crystal & space group & functional & remark & net spin moment [Bohr magnetons per atom] \\
\hline
RbCa$_2$InBr$_6$ & Pmn2$_1$, No. 31 & r2SCAN+rVV10 & - & 0.0 \\
AgMoF$_6$ & P4$_2$/mcm, No. 132 & r2SCAN+U & the magnetic order is undecided & 0.1 \\
Cs$_2$ThMoO$_6$ & Fm-3m, No. 225 & r2SCAN & - & 0.0 \\
Mg$_2$P & P-3m1, No. 164 & r2SCAN & - & 0.0 \\
AuBe5-type ZrNi$_5$ & F-43m, No. 216 & r2SCAN & - & 0.3 \\
damiaoite (PtIn$_2$) & - & r2SCAN & - & 0.0 \\
YCoSi$_2$ & Cmcm, No. 63 & r2SCAN+rVV10 & - & 0.0 \\
MgFeP & P4/nmm, No. 129 & r2SCAN+rVV10 & - & 0.0 \\
LuInF$_6$ & Fm-3m, No. 225 & PBE0 & - & 0.0 \\
Tl$_2$PtI$_5$Cl & P2$_1$, No. 4 & r2SCAN+rVV10 & - & 0.0 \\
Rb$_2$Os$_2$O$_9$ & R-3m, No. 166 & r2SCAN & - & 0.0 \\
Tl$_4$CdF$_6$ & R-3, No. 148 & HSEsol & - & 0.0 \\
BiI$_3$ & Pm-3m, No. 221 & PBE & - & 0.0 \\
La$_2$Ni$_2$I & Cmmm, No. 65 & r2SCAN & - & 0.0 \\
BeCr2S4 & Pnma & r2SCAN & - & 0.9 \\
Cs$_2$Pd$_3$Bi$_7$ & P6mm, No. 183 & r2SCAN & - & 0.0 \\
NbSeCl & P2$_1$/m, No. 11 & r2SCAN+rVV10 & - & 0.0 \\
Ac$_2$MnPdO$_6$ & P2$_1$/c, No. 14 & r2SCAN+U & - & 0.0 \\
ZrAs & Pnma, No. 62 & PBE & - & 0.0 \\
Co$_3$Te$_2$O$_{10}$ & C2/m, No. 12 & r2SCAN+U+rVV10 & - & 0.0 \\
Bi$_3$RuI$_2$ & C2/m, No. 12 & r2SCAN+rVV10 & - & 0.0 \\
Lu$_{11}$Ag$_9$F$_{42}$ & P4/m, No. 83 & HSE06 & - & 0.0 \\
ilmenite KSbO$_3$ & - & r2SCAN & - & 0.0 \\
RbCd$_3$PdO$_5$ & P2/m, No. 10 & r2SCAN & - & 0.0 \\
KSnI$_3$ & P4/mbm, No. 127 & r2SCAN+rVV10 & - & 0.0 \\
CsAsF$_4$ & C2, No. 5 & r2SCAN+rVV10 & - & 0.0 \\
CsZnSb$_2$ & P4/nmm, No. 129 & r2SCAN+rVV10 & - & 0.0 \\
Ba$_2$LaSbO$_6$ & R-3, No. 148 & HSE06 & - & 0.0 \\
BaCo$_2$(AsO$_4$)$_2$ & P-1, No. 2 & PBE & - & 0.0 \\
stishovite (SiO2) & P42/mnm & r2SCAN0 & - & 0.0 \\
FePtGe$_2$ & P2$_1$/m, No. 11 & r2SCAN & - & 0.0 \\
CsCu2ICl2 & P21/m & HSEsol & - & 0.0 \\